Simulation summary

At the DFT-PBEsol level, Co4CuNi2 [P3m1] shows a lattice parameter along the a axis of 2.460 angstrom and a cell parameter along the c axis of 28.07 angstrom. At the DFT-PBEsol level, CaMnP2Rh [I-4m2] shows a lattice parameter along the a axis of 3.935 angstrom, a cell parameter along the c axis of 9.637 angstrom, a crystal density of 5.783 g/cm3, an average nearest-neighbour interatomic distance of 2.435 angstrom and a shortest interatomic distance of 2.280 angstrom.